Task: estimate the PBEsol ΔSCF on r2SCAN+rVV10 geometries result for a surface Ta atom (bonded to H and 3 N, and to C and Si of the adsorbate; 0.1 Å above the adsorbate-free surface's top heavy atom) beside reacted SiMe2(NMe2)2 (split into C4H12NSi (on Ta) and C2H6N (on Ta)) on bare θ-TaN(0001), ending in Ta (coverage 1.12 per nm²) (remark: its lab check passed, but had no case like this; the surface is metastable, as it has a lower form; other products may be lower).
Answer: XPS chemical shift of Ta 4f7/2 from the substrate component -0.64 eV